Q: What does HSE06 give for near-interface Si dangling bond (back bonds: 2 Si, 1 O) in SiO2 on Si(001) (1.2 Å into the Si from interface 1, total charge 0, reaction: Si-H + H2O → Si-OH + H2) (remark: one path at one site in one model; not checked against measurements)?
A: The energy of the initial state relative to the neutral passivated site alone and H2O in the gas is -0.32 eV and the energy of the transition state relative to the neutral passivated site alone and H2O in the gas is 1.06 eV.

Q: What does HISS give for a near-interface Si dangling bond with three C back-bonds at nitrided SiO2 on polar-face 4H-SiC (0.7 Å into the 4H-SiC from interface 1, the Si face, (0001), of 4H-SiC against nitrided SiO2, total charge 0, reaction: Si-H + H2O → Si-OH + H2) (remark: one path at one site in one model; not checked against measurements)?
A: The energy of the initial state relative to the neutral passivated site alone and H2O in the gas is 0.44 eV, the energy of the transition state relative to the neutral passivated site alone and H2O in the gas is 1.88 eV and the energy of the final state relative to the neutral passivated site alone and H2O in the gas is -0.78 eV.